DFT results

Within DFT-PBEsol, LuTlSe$_2$ (space group R$\bar{3}$m, No. 166) is found to have a mean atomic volume of 27 A^3/atom.